c-Si, substitutional Tl impurity (Tl_Si), q = -1; HSE06; diagonal element of the isotropic on-site force-constant matrix of Tl: 10.2 eV/Å²